First-principles data

amorphous Ga-Zn oxide (Ga:Zn = 2:1), O atom (bonded to 2 Ga and 1 Zn; 2.78 Å from the defect) at an O vacancy holding one H (charge +1; as H on metal; the missing O was bonded to 3 Ga; nearest metals Ga at 1.8 Å, Ga at 1.9 Å, Ga at 2.9 Å, Ga at 3.5 Å and Zn at 3.5 Å)
functional: DFT (r2SCAN)
remark: not checked against measurements; a learned potential made the glass; without the cell's charged background, about 0.2 eV higher per unit of positive charge; with the core hole its sign may differ
initial-state O 1s binding-energy shift (relative to its element's mean in the defect-free film): -0.16 eV
initial-state O 1s binding-energy shift (relative to the same atom without the defect): 0.21 eV

amorphous In-Ga oxide (In:Ga = 1:5), O atom (bonded to 1 In and 2 Ga; 2.30 Å from the defect) at interstitial H (charge -1; as a hydroxyl; nearest metals Ga at 2.6 Å, Ga at 2.6 Å, Ga at 2.8 Å, Ga at 2.8 Å and In at 3.0 Å)
functional: DFT (r2SCAN)
remark: not checked against measurements; a learned potential made the glass; the structure isn't a minimum in HSE06; metals trap two of the electrons, and in HSE06 such forms are almost never as stable as charge +1; includes a lasting rearrangement of the glass; without the cell's charged background, about 0.2 eV higher per unit of positive charge; with the core hole its sign may differ
initial-state O 1s binding-energy shift (relative to its element's mean in the defect-free film): -0.27 eV
initial-state O 1s binding-energy shift (relative to the same atom without the defect): 0.08 eV

amorphous In-Ga mixed oxide with a molar In-to-Ga ratio of 2:1, O atom (bonded to 2 In and 1 Ga; 3.07 Å from the defect) at interstitial H (charge -1; as a hydroxyl; nearest metals In at 2.5 Å, Ga at 2.7 Å, In at 2.8 Å, In at 2.8 Å and Ga at 2.9 Å)
functional: DFT (r2SCAN)
remark: not checked against measurements; a learned potential made the glass; it may ionize in a larger cell; metals trap two of the electrons, and in HSE06 such forms are almost never as stable as charge +1; includes a lasting rearrangement of the glass; without the cell's charged background, about 0.2 eV higher per unit of positive charge; with the core hole its sign may differ
initial-state O 1s binding-energy shift (relative to its element's mean in the defect-free film): -0.87 eV
initial-state O 1s binding-energy shift (relative to the same atom without the defect): -0.76 eV

amorphous Ga-Zn mixed oxide with a molar Ga-to-Zn ratio of 5:1, O atom (bonded to 2 Ga and 1 Zn; to 3 Ga without the defect; 3.93 Å from the defect) at interstitial H (charge -1; as H on metal; nearest metals Zn at 1.7 Å, Ga at 1.7 Å, Zn at 2.5 Å, Ga at 2.9 Å and Ga at 3.1 Å)
functional: DFT (r2SCAN)
remark: not checked against measurements; a learned potential made the glass; usually not the lowest form at this charge; without the cell's charged background, about 0.2 eV higher per unit of positive charge; with the core hole its sign may differ
initial-state O 1s binding-energy shift (relative to its element's mean in the defect-free film): -0.63 eV
initial-state O 1s binding-energy shift (relative to the same atom without the defect): -0.32 eV

amorphous In-Ga-Zn oxide (In:Ga:Zn = 2:3:1), O atom (bonded to 2 In and 1 Ga; 3.60 Å from the defect) at an O vacancy holding two H (charge 0; as two H on metals; the missing O was bonded to 2 In and 1 Ga; nearest metals Ga at 1.8 Å, In at 2.1 Å, In at 2.5 Å, Ga at 3.0 Å and Zn at 3.0 Å)
functional: DFT (r2SCAN)
remark: not checked against measurements; a learned potential made the glass; with the core hole its sign may differ
initial-state O 1s binding-energy shift (relative to its element's mean in the defect-free film): 0.06 eV
initial-state O 1s binding-energy shift (relative to the same atom without the defect): 0.25 eV